At the HSE06 level, tetragonal ordered K0.5Li0.5F (I41/amd) shows a calculated lowest direct bandgap of 8.38 eV and a crystallographic density D_x of 2.38 g/cm³.